## Ag2CdGeTe2Se2 (#5)
r2SCAN+rVV10 results
energy separation between the two highest valence bands: 0.03 eV

## CsTlBr3 (R-3)
r2SCAN+rVV10 shifted to the HSE06 gap results
long-wavelength index of refraction: 2.28
clamped-ion dielectric permittivity ε(∞): 5.20
index of refraction n for 589 nm light: 1.29
zero-frequency electronic birefringence Δn(0): 0.105
birefringence at a wavelength of 589 nm: 0.260
threshold energy for direct absorption of 1 per micrometer: 1.65 eV

## Ti6PtAs2 (#189)
DFT-r2SCAN results
CIELAB lightness L*: 79
CIE 1976 a* coordinate: 3
CIELAB b*: 6
CIELAB chroma C*: 7

## C24H20N2O12 (#2)
DFT-HSE06 results
theoretical bandgap energy: 3.65 eV

## Cd5ZnBr12 (#12)
r2SCAN+rVV10 results
hole effective mass along the b axis: 2.7 m_0
m_h* (3° from a): 2.7 m_0
effective mass of holes at 3° to the ab-plane normal: 4.9 m_0

## Ge3As4 (#215)
DFT-r2SCAN results
Ge 4s PDOS per atom integrated over occupied states: 1.4
centroid of the occupied Ge 4s PDOS (E_VBM = 0): -9.03 eV
Ge 4p PDOS per atom integrated over occupied states: 2.5
As 4s PDOS per atom integrated over occupied states: 1.7
centroid of the occupied As 4s PDOS (E_VBM = 0): -10.45 eV
As 4p PDOS per atom integrated over occupied states: 3.4

## LiLuCl4 (P2/c)
r2SCAN+rVV10 results
theoretical minimum direct band gap: 5.34 eV

## V2Ni9As (#123)
DFT-r2SCAN results
V-3d N(E_F) per eV per V atom: 1.68
Ni-3d N(E_F) per eV per Ni atom: 0.56
As-4s N(E_F) per eV per As atom: 0.034
As-4p N(E_F) per eV per As atom: 0.58

## ZnCr2Se2S2 (#216)
DFT-HSE06 results
theoretical bandgap energy: 1.93 eV

## Nb5Ga2Sb (#140)
DFT-r2SCAN results
unscreened free-carrier plasma energy ħω_p: 2.52 eV
lowest of the three principal unscreened plasma energies: 2.40 eV
lowest plasmon energy: 19.13 eV
solar-weighted absorptance of an optically thick sample: 45 %
visible transmittance T_vis at a film thickness of 10 nm: 23 %
spectral extent of optical hyperbolicity: 0.00 eV

## C8H6BrNS (P212121)
r2SCAN+rVV10 results
d_NN(C–H): 1.08 angstrom
d_NN(C–N): 1.16 angstrom
nearest-neighbour spacing d(C–C): 1.35 angstrom
d_NN(C–S): 1.72 angstrom
d_NN(C–Br): 1.89 angstrom

## Cs4CaMg3F12 (R-3m)
r2SCAN+SOC results
E_g (r2SCAN+SOC): 7.97 eV